Computed values

- Ru(0001) surface covered by disordered RuO2 with 3.8 OH/nm² (Ru native-oxide model), (cyclopentadienyl)trimethoxohafnium adsorbed, 1.57 nm² cell: RPBE//r²SCAN+rVV10 (remark: not checked against measurements; includes a change of the surface's moments; includes a rearrangement of the surface; its electronic state is in doubt; one patch of a glass that a learned potential made) adsorption energy for molecular (undissociated) adsorption, negative if favorable 0.49 eV
- Cu(110) (clean surface), MoCl5 adsorbed on a full inhibitor layer of (dimethylamino)trimethylsilane (bound by SiMe3(NMe2) → SiC5H14N* + ½ H2; 1.9 per nm²), less one molecule per cell,, 1.08 nm² cell: r²SCAN+rVV10 (remark: not checked against measurements; the inhibitors move aside, over an unknown barrier) adsorption energy for molecular (undissociated) adsorption, negative if favorable -5.48 eV